DFT results

Mg diffusion along the coincidence interface of Cu(111) with β-Si3N4(0001), matched at 9:1 surface cells, rotated by 0°, Si3N4 strained by -0.3% and -0.3% by RPBE (remark: the same calculation in r2SCAN missed its lab check; an idealized interface; may depend on the cell's width) -> energy of the Mg interstitial/interstitialcy relative to the lowest-energy Mg configuration there 0.23 eV